Calculated properties

formula  space group  case  functional  remark  result
hexagonal La2O3  P-3m1  Sb on La's site, net spin 1 μB at charge +1 and 0 μB at charge 0  hybrid DFT (HSE06)  one charge is never the lowest (negative U); the host also self-traps holes; such barriers missed their lab check, and real ones can be far lower  classical hole trapping barrier from configuration-coordinate potential energy curves, defect charge 0 before capture 0.14 eV; Marcus activation energy for hole capture by the defect in charge state 0 0.08 eV
Si2N2O (amorphous)  -  reaction Si-N + HCl → Si-Cl + H-N of one molecule with one Si-N bond, one bond picked for low TS energy, r = 1.72 Å, attacked Si coordination: 1 O + 3 N, leaving N coordination: 3 Si (87°, 122° to the bond)  PBE0-D3(BJ) on r2SCAN+rVV10 geometries  barely checked against measurements; a learned potential made the glass; probably about 0.2 eV too low, to judge by coupled cluster on molecules; the highest of 2 saddles; the attacked bond doesn't fully break  barrier height ΔE‡ relative to the infinitely separated molecule and glass 0.34 eV; Ea (from the molecule's lowest state next to the bond) 0.15 eV
added Co atom in a-Ta2O5  -  charge +2, Fermi level at the gap centre, ⟨lowest-energy site⟩ averaged over the simulation cells  DD-PBE0 on r2SCAN geometries  not checked against measurements; a learned potential made the glass  solution energy (atomic Co reference) -5.41 eV
decomposition of TiI4* into TiI3* and I* over Si-terminated C54 TiSi2(111) with CH3 preadsorbed at 8.8 × 10¹⁴ cm⁻²  -  lateral cell area: 1.36 nm²  rev-vdW-DF2  the surface itself rearranges; the layer rearranges into a higher form than its reference, and a lower one may exist; may include a further rebuilding of the surface  length of the breaking Ti-I bond in the transition state 3.69 Å; imaginary frequency of the transition state (magnitude, rigid slab) 9 cm-1; net atomic Bader charges summed over the adsorbate in the transition state -0.36 e; ZPE correction to the forward barrier -0.01 eV
zinc-blende InP  F-43m, No. 216  Ge substitutional on P (Ge_P), charge 0, spin 1/2, about C1 symmetry, nucleus: P with 4 In at 2.55 to 2.58 Å, 4.13 Å from the atom with the most spin  r2SCAN on HSE06 geometries  sensitive to the k-mesh  Voronoi spin population of the atom 0.042 electrons
As substituting for Si at the coincidence interface of tetragonal MoSi2(110) with N-terminated wurtzite AlN(000-1)  -  one solute atom per 0.71 nm², matched at 4:9 surface cells, rotated by 0.1°, AlN strained by -2.8% and -3.1%  DFT (r2SCAN)  this method missed its lab check; an idealized interface, with no sites tried inside the AlN; the conductor would break within itself first; the fracture surfaces are metastable  free-surface minus interface segregation energy per solute atom (Rice-Wang, negative = embrittling), with the solute on the MoSi2 fracture surface -1.24 eV; segregation-induced change in W_sep per unit area (solute staying on the MoSi2 fracture surface) -0.28 J/m2
GaAs(100)-(2×2), ending in As dimers with one H each  -  recoil ejection of H from the surface, outermost H atom with 1 H-As bond to the surface, recoil along the outward surface normal, 1.28 nm² cell, 0 K  DFT (r2SCAN)  -  length of the H-As bond anchoring it to the surface prior to recoil 1.51 Å; QTAIM charge of the kicked H atom prior to the kick -0.20 e; average Bader charge on the bonded As neighbours prior to recoil -0.09 e
bilayer with SnS2 below and SnSSe above, AbC BaC stacking, SnSSe layered S-Sn-Se from the bottom  -  stacking order: bottom → top, anions: uppercase, in-plane lattices: strained to match  DFT-LDA  not checked against measurements  energy measured from that of the AbC AcB stacking sequence -6.83 meV per unit cell; spacing of the atomic planes bounding the van der Waals gap 2.719 Å; electrostatic potential step Δφ across the slab (vacuum above minus below) 255.2 mV; frequency of the shearing vibration between rigid layers 23.2 cm-1; interlayer breathing frequency ωLB in the rigid-layer model 33.8 cm-1
an N vacancy with added F near the interface of h-BN on monolayer MoS2  -  1.8 Å into the h-BN from interface 1  HISS  one site in one model; a metastable level in HSE06; includes a wider rearrangement of the stack; the same calculation in HSE06 missed its lab check  (+2/+1) charge transition level above the VBM of monolayer MoS2 2.00 eV
antipolar Pbca-Hf0.5Zr0.5O2 with 3.12% of the host cations replaced by germanium and 3.12% by titanium  -  zero external stress, random alloy modelled by one Hf15Zr15GeTiO64 SQS  HSE06 on r2SCAN+rVV10 geometries  not checked against measurements  theoretical E_gap (counting any defect levels) 4.69 eV
hexagonal BN  -  C substitutional on B (C_B), N↑ − N↓ equivalent to 1 μB at q = 0 and 0 μB at q = -1  HSE06 + one-dimensional multiphonon theory  such values missed their lab check badly, and real capture can be far faster  direct multiphonon electron capture cross-section at 300 K, charge state 0 2.2e-15 cm²; direct multiphonon electron capture cross-section at 150 K, charge state 0 1.1e-15 cm²; direct multiphonon electron capture cross-section at 450 K, charge state 0 3e-15 cm²; Cn (300 K, direct multiphonon capture, defect charge q = 0 before capture) 2.4e-08 cm³/s; activation energy of the electron capture cross-section near 300 K, charge state 0 0.02 eV
α-cristobalite SiO2(101) surface with 4.9 single silanol groups per nm²  -  band of the Hf-O stretch of OH bonded to Hf (mixed with the motion of the slab's own bonds; the higher in wavenumber of 2 such; one mode per cell) at the reacting site after the step Hf-O-H* + SiH(NMe2)3 → Hf-O-SiH(NMe2)2* + HNMe2 (earlier: HfCl4 binds at O-H and loses Cl as HCl, then H2O replaces the grafted group's Cl with OH, releasing HCl (three times)), A_cell = 1.6 nm²  rev-vdW-DF2  the product may have lower forms  average length of the stretching bonds 1.942 Å
zinc-blende Ge0.5Si0.5  -  Au substitutional on Si (Au_Si)  r2SCAN with HSE06 band edges  unreliable, as a larger cell changes the relaxation energy greatly  lattice reorganization energy λ (h⁺ capture, initial q = -1) 0.15 eV
Al3Sc intermetallic  Pm-3m, No. 221  Y diffusing by the vacancy mechanism, begun from Y on an Al site and an Al vacancy, lowest pair configuration with Y relocated to an Sc site  optB86b-vdW on r2SCAN geometries  the same calculation in r2SCAN missed its lab check  diffusion activation energy at constant vacancy concentration 0.83 eV
the aqueous cleavage of the Ga-P bond of Ga(OH)2(H2O)-PH2 (a cluster model of GaP) by water  -  1 further explicit water, in pure water, hydrolysis  ωB97M-V/SMD//B3LYP-D4  this method missed its lab check; includes the metal's uptake of water; the metal may hold too few waters  electronic energy ΔE of the second TS (rupture of the Ga–P bond) measured from the separated reactants -26.6 kJ/mol
TS(MoO2Cl2 + HCOOH → MoO(HCOO)(OH)Cl2, gas-phase addition)  -  singlet-state reaction  ωB97X-D3(BJ)  -  absolute frequency of the imaginary mode 64 cm-1; Hirshfeld fragment charge (first reactant) 0.07 e
β-Ga2O3  C2/m, No. 12  Fe–S complex (Fe_Ga–S_O), energetically preferred configuration in each charge state  DD-r2SCAN  the supercell may bias an open shell's anisotropy; not checked against measurements  algebraically smallest eigenvalue of Pij, the elastic dipole tensor, in the +2 charge state with EF at the valence-band edge (positive if the crystal expands) 5.7 eV; middle principal elastic dipole moment at charge +2, Fermi level at VBM (sign convention: positive expands the crystal) 18.9 eV; maximum eigenvalue of the elastic dipole tensor Pij for q = +2 and EF = E_VBM (positive = expansive) 23.5 eV
bare Al(111)  -  Si atom (in SiH3; bonded to 3 H, and to Al of the surface) of the adsorbed product of the step SiH4 → SiH3* + H*, coverage 0.91 per nm²  RPBE ΔSCF on r2SCAN+rVV10 geometries  not checked against measurements; the product may have lower forms  Si 2p3/2 BE shift from Si with 4 bonded H neighbors in SiH4 vapor (WF of the adsorbate-free surface added) -3.85 eV
amorphous Ga-Zn oxide (Ga:Zn = 1:5)  -  Zn atom (bonded to 4 O; 3.55 Å from the defect) at an O vacancy (charge 0; the missing O was bonded to 4 Zn; nearest metals Zn at 1.5 Å, Zn at 1.8 Å, Zn at 1.9 Å, Zn at 2.5 Å and Zn at 3.3 Å)  HSE06 on r2SCAN geometries  such values missed their lab check; a learned potential made the glass  ⁶⁷Zn quadrupole coupling constant (C_Q) 16.8 MHz
α-Al2O3  R-3c, No. 167  Ca–Ge complex (Ca_Al–Ge_Al), charge +1, spin 1/2, about C1 symmetry, nucleus: Al with 6 O at 1.84 to 1.98 Å, 1.87 Å from the atom with the most spin  r2SCAN on HSE06 geometries  -  ²⁷Al quadrupolar coupling constant -1.17 MHz; Voronoi spin population of the atom -0.004 electrons
MgZn7Se8  F-43m  Bi on Zn's site, an ordered alloy, on the 4b site with 4 Se neighbours at a mean 2.47 Å  DD-RSH-CAM  a lower state may be missing  zero-phonon line for hole capture in charge state 0 2.45 eV; lattice reorganization energy λ (h⁺ capture, initial q = 0) 0.66 eV; mean energy of the phonons coupled to hole capture by a centre of charge 0 15 meV; HR factor S, lower limit (h⁺ capture, charge state 0) 44.8; classical hole capture barrier from the configuration coordinate diagram (initial charge 0) 1.22 eV; luminescence band maximum for radiative capture of a hole by the defect with charge 0 1.79 eV
ZrN (zirconium nitride)  Fm-3m, No. 225  Cd diffusing by the vacancy mechanism, replacing zirconium, with a zirconium-site vacancy as its partner  DFT (r2SCAN)  not checked against measurements  impurity–vacancy binding energy (positive if attractive) 0.03 eV
H/Si(110) (1 ML, one H on each top Si)  -  surface Si atom (bonded to 3 Si, and to O of the adsorbate; 0.2 Å above the adsorbate-free surface's top heavy atom) beside reacted RuO4 (split into HO3Ru (with H from the slab, on Si) and O (on Si)), adsorption density 0.80 nm⁻²  PBEsol ΔSCF on r2SCAN+rVV10 geometries  its lab check passed, but had no case like this; other products may be lower  Si 2p3/2 BE (vs. E_vac of the adsorbate-free surface, one-point calibration to experiment) 104.68 eV; Si 2p3/2 CLS relative to the substrate component 0.65 eV
amorphous gallium-zinc oxide (2:1 Ga:Zn)  -  O atom (neighbours Ga at 1.84 Å (which has 4 O), Ga at 1.88 Å (3 O), Zn at 1.94 Å (4 O); 2.94 Å from the defect) at an O vacancy (charge 0; the missing O was bonded to 3 Ga; nearest metals Ga at 1.4 Å, Ga at 1.9 Å, Ga at 2.7 Å, Zn at 3.2 Å and Ga at 3.5 Å)  LAK on r2SCAN geometries  such values missed their lab check; a learned potential made the glass  ¹⁷O quadrupolar coupling constant C_Q 4.40 MHz; ηQ 0.33